## CuNb2C MAX phase, molybdenum replacing niobium (Mo_{Nb}), site fraction 1/16
r2SCAN+SOC results
N(E) within ~0.4 eV of EF: 0.608 states/eV per atom

## Cd2Sn2As3Sb (C2)
SCAN results
theoretical ε(lowest unoccupied) − ε(highest occupied): 0.000 eV